DFT results

1. In5P2Sb3 [R3m], biaxial ε_∥ = -1.5%, (11-20) plane: PET-MAD-S 1.6+D3(BJ) (machine-learned potential) E_strained − E_unstrained 4.149 meV/atom, ⟨σ_∥⟩ (tension positive) -1.466 GPa
2. Pb2ZrTiO6 [R3m], +0.8% biaxial strain in the (0001) plane: CHGNet 0.3.0 (machine-learned potential) E_strained − E_unstrained 1.132 meV/atom, ⟨σ_∥⟩ (tension positive) 1.627 GPa
3. CdZnO2 [P3m1], biaxial ε_∥ = -1.5%, (0001) plane: GGA-PBEsol E_strained − E_unstrained 3.014 meV/atom, ⟨σ_∥⟩ (tension positive) -2.195 GPa
4. In2TlGaTe4 [I222], biaxial ε_∥ = -2.4%, (100) plane: GGA-PBEsol E_strained − E_unstrained 6.351 meV/atom, ⟨σ_∥⟩ (tension positive) -1.284 GPa
5. ZrTi2 [P6/mmm], +1.5% (0001) biaxial strain, out-of-plane dimension fixed: EAM (force field) E_strained − E_unstrained 6.924 meV/atom, ⟨σ_∥⟩ (tension positive) 3.654 GPa
6. ZrTa5C6 [P-3m1], -1% uniaxial deformation along [11-20]: PET-OMat-S (machine-learned potential) E_strained − E_unstrained 1.512 meV/atom, axial stress under uniaxial loading (tensile positive) -4.240 GPa
7. calcite-type NaNO3, biaxial ε_∥ = -0.75%, (0001) plane: GGA-PBEsol E_strained − E_unstrained 0.421 meV/atom, ⟨σ_∥⟩ (tension positive) -0.486 GPa
8. Ge3Si [P3m1], -1% uniaxial deformation along [0001]: Tersoff (force field) E_strained − E_unstrained 1.101 meV/atom, axial stress under uniaxial loading (tensile positive) -1.612 GPa
9. CaMg2Bi2 [P-3m1], biaxial ε_∥ = -0.5%, (0001) plane: PET-OMAD-S (machine-learned potential) E_strained − E_unstrained 0.367 meV/atom, ⟨σ_∥⟩ (tension positive) -0.406 GPa
10. In2GaAlO6 [P-6m2], +1.5% [0001]/[11-20] shear strain: GGA-PBE E_strained − E_unstrained 0.786 meV/atom, τ 1.457 GPa
11. Si2CGe [Pm], +0.8% uniaxial strain along [001]: PET-OMat-S (machine-learned potential) E_strained − E_unstrained 0.469 meV/atom, axial stress under uniaxial loading (tensile positive) 1.224 GPa
12. MnCo3 [P4/mmm], +2% biaxial strain in the (001) plane: MACE-MPA-0 (machine-learned potential) E_strained − E_unstrained 4.183 meV/atom, ⟨σ_∥⟩ (tension positive) 3.046 GPa
13. CuInSe2 [P-4m2], -2% biaxial strain in the (001) plane: r²SCAN E_strained − E_unstrained 4.150 meV/atom, ⟨σ_∥⟩ (tension positive) -1.371 GPa
14. La2Co3 [Cmce], +3% uniaxial deformation along [100]: MACE-MPA-0 (machine-learned potential) E_strained − E_unstrained 1.661 meV/atom, axial stress under uniaxial loading (tensile positive) 0.865 GPa
15. GaAlAs2 [R3m], biaxial ε_∥ = -0.8%, (0001) plane: GFN1-xTB (tight binding) E_strained − E_unstrained 1.207 meV/atom, ⟨σ_∥⟩ (tension positive) -1.050 GPa
16. Co6HfZr2Si6 [C2/m], +3% (100) biaxial strain, out-of-plane dimension fixed: SevenNet-l3i5 (machine-learned potential) E_strained − E_unstrained 28.24 meV/atom, ⟨σ_∥⟩ (tension positive) 10.41 GPa
17. Ge2Sb2Se2Te3 [Cm], +1% uniaxial strain along [100]: GGA-PBEsol E_strained − E_unstrained 0.439 meV/atom, axial stress under uniaxial loading (tensile positive) 0.525 GPa
18. gamma-GaSe [R3m], biaxial ε_∥ = +3%, (0001) plane: vdW-DF-cx E_strained − E_unstrained 13.32 meV/atom, ⟨σ_∥⟩ (tension positive) 2.657 GPa
19. TiVO4 [P21/c], -1.5% (001) biaxial strain, out-of-plane dimension fixed: PET-OMat-S (machine-learned potential) E_strained − E_unstrained 7.467 meV/atom, ⟨σ_∥⟩ (tension positive) -7.833 GPa
20. Zn2STe [P-4m2], biaxial ε_∥ = -1.5%, (110) plane: Stillinger-Weber (force field) E_strained − E_unstrained 3.497 meV/atom, ⟨σ_∥⟩ (tension positive) -1.570 GPa
21. PtPdSi2 [Pmn21], +3% uniaxial deformation along [010]: PET-MAD-S 1.6 (machine-learned potential) E_strained − E_unstrained 5.809 meV/atom, axial stress under uniaxial loading (tensile positive) 4.115 GPa
22. Cd4TeSSe2 [P3m1], +3% (0001) biaxial strain, out-of-plane dimension fixed: PET-MAD-S 1.6 (machine-learned potential) E_strained − E_unstrained 16.30 meV/atom, ⟨σ_∥⟩ (tension positive) 2.751 GPa
23. Cd6TeS3Se2 [Cm], biaxial ε_∥ = +0.5%, (001) plane: Stillinger-Weber (force field) E_strained − E_unstrained 0.438 meV/atom, ⟨σ_∥⟩ (tension positive) 0.518 GPa
24. Ba2CaWS6 [I4/m], biaxial ε_∥ = +1%, (100) plane: vdW-DF2 E_strained − E_unstrained 1.402 meV/atom, ⟨σ_∥⟩ (tension positive) 0.824 GPa
25. Bi3Sb [Pm], +2.25% uniaxial deformation along [001]: MACE-MPA-0 (machine-learned potential) E_strained − E_unstrained 2.264 meV/atom, axial stress under uniaxial loading (tensile positive) 0.898 GPa
26. Bi2Sb2Se3Te3 [Cm], biaxial ε_∥ = +3%, (001) plane: PBE+D3(BJ) E_strained − E_unstrained 9.011 meV/atom, ⟨σ_∥⟩ (tension positive) 1.537 GPa
27. Li3Ga [Fm-3m], +1% uniaxial deformation along [111]: MACE-MPA-0 (machine-learned potential) E_strained − E_unstrained 0.283 meV/atom, axial stress under uniaxial loading (tensile positive) 0.550 GPa
28. SnMoS4 [P-6m2], +2.4% (0001) biaxial strain, out-of-plane dimension fixed: rev-vdW-DF2 (remark: doubtful) E_strained − E_unstrained 15.22 meV/atom
29. CrTi3ZrN5 [I4mm], -2.4% (001) biaxial strain, out-of-plane dimension fixed: PET-OMat-S (machine-learned potential) E_strained − E_unstrained 24.04 meV/atom, ⟨σ_∥⟩ (tension positive) -16.91 GPa
30. cubic BaSnO3 [Pm-3m], -0.5% uniaxial strain along [111]: vdW-DF2 E_strained − E_unstrained 0.220 meV/atom, axial stress under uniaxial loading (tensile positive) -0.926 GPa
31. NaMgSb [P4/nmm], biaxial ε_∥ = -2.4%, (001) plane: SevenNet-l3i5 (machine-learned potential) E_strained − E_unstrained 5.163 meV/atom, ⟨σ_∥⟩ (tension positive) -1.287 GPa
32. KRb3Ni2O4 [Amm2], +2.4% biaxial strain in the (001) plane: HSE (remark: doubtful: it includes the strain energy of another functional's geometry) E_strained − E_unstrained 6.312 meV/atom